First-principles data

| Formula | Symmetry | Case | Theory | Remark | Substitutional energy [eV] |
|---|---|---|---|---|---|
| ordered In0.625Ga0.375P | Cm | point defect Te_P (site 5 of 8), 1/24 substitution | r2SCAN | doubtful | 1.09 |
| Al2Co3Mo3 | R32 | point defect Sn_Al, 1/8 substitution | PBEsol | - | 0.98 |
| Au2GaSr | P63/mmc | point defect Ag_Au, 1/16 substitution | mBEEF | doubtful: it includes the strain energy of another functional's geometry | 0.66 |
| B2GeMg2Rh5 | P4/mbm | point defect Ga_Ge, 1/4 substitution | SG4 | doubtful: it includes the strain energy of another functional's geometry | -0.13 |
| Hf6N2O | P-31m | point defect P_N, 1/6 substitution | vdW-DF3-opt1 | - | 2.65 |
| PtZn2Al | P63/mmc | Si substituting for Al, 1 in 8 | PBEsol | - | 0.36 |
| InO4W | P21/c | point defect F_O (2-fold site), 1/16 substitution | r2SCAN+D3(BJ)-ATM | doubtful: it includes the strain energy of another functional's geometry | 0.59 |
| GeHf2 | I4/mcm | point defect Al_Ge, 1/8 substitution | AM05 | doubtful: it includes the strain energy of another functional's geometry | 1.21 |
| Al2Pd5 | C2/c | point defect Pt_Pd (12-fold site), 1/20 substitution | LDA | doubtful: it includes the strain energy of another functional's geometry | -0.09 |
| Sr3HfV2O9 | P-3m1 | Bi substituting for V, 1 in 4 | BLYP | doubtful: it includes the strain energy of another functional's geometry | 5.80 |
| Ta3Ru | Pm-3n | Zr substituting for Ta, 1 in 24 | HSE06 | - | 0.57 |
| AlCoPtTi | I-4m2 | point defect Ta_Ti, 1/8 substitution | HSE06 | - | 1.34 |
| GaPd8Te2 | P-1 | point defect Mn_Pd (next to 8 Pd and 3 Te), 1/24 substitution | PET-OMat-S (machine-learned potential) | - | 0.28 |
| CsNaO3Ti | Cmcm | point defect P_O (6-fold site), 1/18 substitution | r2SCAN | - | 6.22 |
| BGaNP | Pmc21 | point defect Al_B, 1/8 substitution | TM | doubtful: the cell isn't fully relaxed | -0.79 |
| CuAlSTe | Cc | Se substituting for Te, 1 in 10 | MACE-MPA-0 (machine-learned potential) | - | -0.53 |
| ordered ZnS0.75Se0.25 | P63mc | point defect Bi_Se, 1/6 substitution | r2SCAN+rVV10 | - | 3.41 |
| Co2NiRu | P-6m2 | point defect Fe_Ru, 1/9 substitution | r2SCAN | - | -0.59 |
| GaIr4TiZn2 | P4/mmm | point defect Hf_Ti, 1/4 substitution | r2SCAN | doubtful: two programs disagree under PBEsol | 0.04 |
| L12 Cu3Pd | - | point defect Sn_Pd, 1/8 substitution | r2SCAN+SOC | doubtful: it includes the strain energy of another functional's geometry | 0.30 |
| AlCLaY2 | P2/m | point defect Ba_La, 1/6 substitution | r2SCAN | - | 1.84 |
| TiMo2Al8 | Cm | Cr substituting for Mo (next to 12 Al), 1 in 10 | SevenNet-l3i5 (machine-learned potential) | - | 0.62 |
| hexagonal WC | P-6m2 | S substituting for C, 1 in 18 | HSE06 | doubtful: it includes the strain energy of another functional's geometry | 0.86 |
| Cu2Pd2Sn | C2/m | point defect Zn_Pd, 1/12 substitution | HSE06 | - | 0.59 |
| As2GaIn3Sb2 | Pmm2 | point defect Bi_Sb, 1/8 substitution | vdW-DF2 | doubtful: it includes the strain energy of another functional's geometry | 0.34 |
| Ga5AlN2As4 | Cm | S substituting for N (site 1 of 2), 1 in 6 | HSE06 | doubtful: it includes the strain energy of another functional's geometry | -1.07 |
| beta-B2Mo | - | point defect Se_B (site 1 of 2), 1/16 substitution | PET-OMAD-S (machine-learned potential) | - | 3.16 |
| NSiTi2 | P63/mmc | point defect Bi_Si, 1/8 substitution | PET-OMat-S (machine-learned potential) | - | 2.23 |
| corundum-type In2O3 | - | point defect Sr_In, 1/16 substitution | r2SCAN | - | 0.15 |
| C2InNb4P | P-6m2 | point defect As_P, 1/4 substitution | r2SCAN | - | 0.72 |
| Ag3SiTe4 | I-42m | point defect As_Si, 1/5 substitution | r2SCAN+SOC | doubtful: it includes the strain energy of another functional's geometry | 0.60 |
| MgZnRhO4 | Imma | Al substituting for Zn, 1 in 4 | r2SCAN | - | -4.40 |